SOGGA gives a (101)-oriented tetragonal Ni5HfSc4 surface in P4/mmm, no. 123 (9.2 Å film) a workfunction of 3.70 eV. GGA-PBEsol predicts that a (100)-oriented orthorhombic Al2MoTi surface in Imm2, no. 44 (12.2 Å film) has a workfunction of 4.13 eV. HSE predicts that a (110)-oriented monoclinic Ga2Ni4Y2Sr surface in C2/m, no. 12 (7.6 Å film) has a workfunction of 3.33 eV. MVS predicts that a (101)-oriented tetragonal InSc8S4 surface in I4/m, no. 87 (3.4 Å film) has a workfunction of 3.02 eV. optB88-vdW predicts that a (001)-oriented monoclinic Ni2Fe3Mn surface in C2/m, no. 12 (5.2 Å film) has a workfunction of 4.44 eV. r2SCAN+D3(BJ)-ATM predicts that the (101) surface of Y3ScAg2 in P4/mmm (10.2 Å film) has a workfunction of 3.44 eV. HSE03 gives a (010)-oriented monoclinic Sn4NiPd surface in P2_1/c, no. 14 (10.4 Å film) (remark: doubtful: the cells may differ in a second way, such as a distortion that only some of them made, so their differences needn't come from the stated change) a workfunction of 4.31 eV. HSE predicts that the (100) surface of Sr2Pd4P3 in I-4m2 (6.3 Å film) has a workfunction of 3.94 eV. r²SCAN gives the (11-20) surface of Ba2SrCa in R3m (8.3 Å film) a workfunction of 2.40 eV. HISS gives a (100) film of SrCu2As2 (about 11 Å thick (on the ordered crystal's own axes), with Ni for the outermost Cu) a workfunction of 4.28 eV. HSEsol predicts that a (010)-oriented orthorhombic CN surface in Pnnm, no. 58 (15.8 Å film) (remark: doubtful) has a workfunction of 4.31 eV. WC predicts that a (001) film of TiGe (about 9 Å thick, with Zr for the outermost Ti) has a workfunction of 3.33 eV.